{"compound": "the reaction hfac* + N2H4* → Hhfac* + NH2NH* on Ir(111)", "system": "Hhfac: hexafluoroacetylacetone (enol), hfac: hexafluoroacetylacetonate", "method": "harmonic transition-state theory on r2SCAN+rVV10//rev-vdW-DF2", "remark": "the same calculation in rev-vdW-DF2 missed its lab check on barriers; a lower minimum lies just before the saddle", "log10 of the forward rate constant in s⁻¹ (200 °C, per site at unit coverages)": 13.0, "log10 of the forward rate constant in s⁻¹ (300 °C, per site at unit coverages)": 13.1, "log10 of the forward rate constant in s⁻¹ (400 °C, per site at unit coverages)": 13.0}
{"compound": "reaction Ru(C6H6)(chd)* → Ru(cyclo[CCHCHCHCHCH])(chd)* + H* on Ru(0001) precovered with 7.5 O per nm²", "system": "1.59 nm² cell, chd: 1,3-cyclohexadiene", "method": "harmonic transition-state theory on RPBE//rev-vdW-DF2", "remark": "the barrier may be too high, as the path starts above the reactants' lowest state; may be too fast, as any rise to the separated fragments isn't counted; the reactant is unbound in this method, so this means little", "log10 of the forward rate constant in s⁻¹ (200 °C)": 5.7, "log10 of the forward rate constant in s⁻¹ (300 °C)": 7.0, "log10 of the forward rate constant in s⁻¹ (400 °C)": 8.0}
{"compound": "the reaction H2O* + O* → 2 OH* on Mo(110)", "method": "harmonic transition-state theory on optB88-vdW//rev-vdW-DF2", "remark": "the same calculation in rev-vdW-DF2 missed its lab check on barriers; a lower minimum lies just before the saddle", "log10 of the forward rate constant in s⁻¹ (200 °C, per site at unit coverages)": 10.1, "log10 of the forward rate constant in s⁻¹ (300 °C, per site at unit coverages)": 10.3, "log10 of the forward rate constant in s⁻¹ (400 °C, per site at unit coverages)": 10.5}
{"compound": "SiBr2N(CH3)2_ads → SiBrN(CH3)2_ads + Br_ads on silicon-terminated TaSi2(10-12)", "method": "harmonic transition-state theory on rev-vdW-DF2", "remark": "this method missed its lab check on barriers", "log10 of the forward rate constant in s⁻¹ (200 °C)": 8.9, "log10 of the forward rate constant in s⁻¹ (300 °C)": 9.6, "log10 of the forward rate constant in s⁻¹ (400 °C)": 10.1, "log10 of the backward rate constant in s⁻¹ (300 °C, per site at unit coverages)": 5.7}
{"compound": "the reaction RhCl(PF3)* → RhCl* + PF3* on Rh(111) precovered with 4.0 CO per nm²", "system": "1.01 nm² cell", "method": "harmonic transition-state theory on optB88-vdW//rev-vdW-DF2", "remark": "the same calculation in rev-vdW-DF2 missed its lab check on clean surfaces' barriers", "log10 of the forward rate constant in s⁻¹ (200 °C)": 6.6, "log10 of the forward rate constant in s⁻¹ (300 °C)": 7.6, "log10 of the forward rate constant in s⁻¹ (400 °C)": 8.3, "log10 of the backward rate constant in s⁻¹ (300 °C, per site at unit coverages)": 7.0}
{"compound": "the reaction Mo(C6H6)* → Mo(cyclo[CCHCHCHCHCH])* + H* on Si-terminated tetragonal MoSi2(112)", "method": "harmonic transition-state theory on r2SCAN+rVV10//rev-vdW-DF2", "remark": "the same calculation in rev-vdW-DF2 missed its lab check on barriers", "log10 of the forward rate constant in s⁻¹ (200 °C)": -6.7, "log10 of the forward rate constant in s⁻¹ (300 °C)": -3.2, "log10 of the forward rate constant in s⁻¹ (400 °C)": -0.8, "log10 of the backward rate constant in s⁻¹ (300 °C, per site at unit coverages)": -5.7}
{"compound": "the reaction AlH(CH3)F* → AlH(CH3)* + F* on Al/Ir-terminated IrAl(110)", "method": "harmonic transition-state theory on r2SCAN+rVV10//rev-vdW-DF2", "remark": "the same calculation in rev-vdW-DF2 missed its lab check on barriers; a bond is so stretched that an adsorbate may be little more than its pieces; the saddle has no imaginary mode on a rigid slab", "log10 of the forward rate constant in s⁻¹ (200 °C)": 1.8, "log10 of the forward rate constant in s⁻¹ (300 °C)": 3.8, "log10 of the forward rate constant in s⁻¹ (400 °C)": 5.2, "log10 of the backward rate constant in s⁻¹ (300 °C, per site at unit coverages)": 11.9}
{"compound": "surface reaction CH3CH2CH2(ads) → CH3CHCH2(ads) + H(ads) on C49-TiSi2(021) with Si termination (lattice parameters a < c < b)", "method": "harmonic transition-state theory on RPBE//rev-vdW-DF2", "log10 of the forward rate constant in s⁻¹ (200 °C)": -4.5, "log10 of the forward rate constant in s⁻¹ (300 °C)": -1.5, "log10 of the forward rate constant in s⁻¹ (400 °C)": 0.6, "log10 of the backward rate constant in s⁻¹ (300 °C, per site at unit coverages)": 2.9}
{"compound": "AlH2Br_ads → AlHBr_ads + H_ads on aluminum-terminated Al3Ti(110)", "method": "harmonic transition-state theory on r2SCAN+rVV10//rev-vdW-DF2", "remark": "the same calculation in rev-vdW-DF2 missed its lab check on barriers", "log10 of the forward rate constant in s⁻¹ (200 °C)": 9.3, "log10 of the forward rate constant in s⁻¹ (300 °C)": 10.0, "log10 of the forward rate constant in s⁻¹ (400 °C)": 10.6, "log10 of the backward rate constant in s⁻¹ (300 °C, per site at unit coverages)": 10.2, "log10 of the reaction probability per collision from the gas (300 °C)": 0.0}
{"compound": "the reaction CH3NC* → CH3N* + C* on Al-terminated RuAl(100)", "method": "harmonic transition-state theory on optB88-vdW//rev-vdW-DF2", "remark": "the same calculation in rev-vdW-DF2 missed its lab check on barriers", "log10 of the forward rate constant in s⁻¹ (200 °C)": 1.0, "log10 of the forward rate constant in s⁻¹ (300 °C)": 3.2, "log10 of the forward rate constant in s⁻¹ (400 °C)": 4.8, "log10 of the backward rate constant in s⁻¹ (300 °C, per site at unit coverages)": 6.1}
{"compound": "C2H5* fragmentation step giving CH3* + CH2* on an Cu(111) slab", "method": "harmonic transition-state theory on optB88-vdW//rev-vdW-DF2", "remark": "the same calculation in rev-vdW-DF2 missed its lab check on barriers", "log10 of the forward rate constant in s⁻¹ (200 °C)": -3.2, "log10 of the forward rate constant in s⁻¹ (300 °C)": -0.4, "log10 of the forward rate constant in s⁻¹ (400 °C)": 1.6, "log10 of the backward rate constant in s⁻¹ (300 °C, per site at unit coverages)": 8.1}
{"compound": "reaction Mo((CH3)3CN)2(N(CH3)2)(NH)* → Mo((CH3)3CN)2(NH)* + N(CH3)2* on Mo/N-terminated β-Mo2N(001)", "method": "harmonic transition-state theory on rev-vdW-DF2", "remark": "this method missed its lab check on barriers; the program warned about an electronic state", "log10 of the forward rate constant in s⁻¹ (200 °C)": 4.5, "log10 of the forward rate constant in s⁻¹ (300 °C)": 6.0, "log10 of the forward rate constant in s⁻¹ (400 °C)": 7.1, "log10 of the backward rate constant in s⁻¹ (300 °C, per site at unit coverages)": 7.9}